hafnium titanium indium carbide (HfTiInC) [#187] was studied in r2SCAN meta-GGA, where its ρλ along the worst axis equals 81.8 ×10⁻¹⁶ Ω m².
Within r2SCAN meta-GGA, intermetallic RuRh2In4 [#139] is found to have an unscreened Drude plasma energy of 4.12 eV, a smallest principal value of unscreened ħω_p of 3.54 eV, a ħω of the lowest plasmon of 12.15 eV, a plasmonic quality factor −ε_1/ε_2 at 633 nm of 0.17, a solar absorptance of an opaque sample of 42 % and a visible light transmission (VLT) through a 10 nm film of 29 %.
MgNiAl2 [Cmcm] was studied in r2SCAN meta-GGA, where its shear modulus μ equals 50.3 GPa, its tensile modulus equals 128 GPa, its lateral contraction ratio ν equals 0.27, its ρ_calc equals 3.66 g cm⁻³, its bulk modulus of elasticity equals 94.0 GPa and its elastic anisotropy (universal index) equals 0.57.
Within r2SCAN meta-GGA, intermetallic La2RuCu2 [#12] is found to have a formation energy from the elements of -0.15 eV atom⁻¹.
BaRu2Xe5F22 [#69] was studied in r2SCAN meta-GGA, where its μ_0M_s equals 0.12 T.
intermetallic Ca4Ir [#141] was studied in r2SCAN meta-GGA, where its formation energy from the elements equals -0.28 eV atom⁻¹.
Within r2SCAN meta-GGA, the 119Sn Mössbauer effect in intermetallic Pd15Sn4Bi [#123] is found to have a mean IS (vs. CaSnO3 or SnO2) of 1.70 mm/s.
Within r2SCAN meta-GGA, AgNb4O9(AsO4) [#63] is found to have a nearest-neighbour As–O distance of 1.69 Å, a nearest-neighbour Nb–O distance of 1.81 Å and a nearest-neighbour Ag–O distance of 2.23 Å.